Simulation summary

thermal atomic layer deposition of CoSi$_2$ on the Co/Si-terminated CoSi$_2$(110) surface using Co(iPr-DAD)2 followed by Si$_2$H$_6$, doses: 10 Pa for 2 s then 100 Pa for 10 s, with 5 s purges, iPr-dad: 1,4-diisopropyl-1,4-diazabutadiene by a mean-field microkinetic model on RPBE//rev-vdW-DF2 (worse than guessing on published processes) (remark: this model missed its lab check; the model has no sink for the precursor's carbon, so any that stays limits growth; no growth of CoSi2; that may be false, as this functional puts deposition too far uphill; not yet steady) => net per-cycle Co growth at 100 °C 0.00 atoms/nm², net per-cycle Si growth at 100 °C 0.0083 atoms/nm²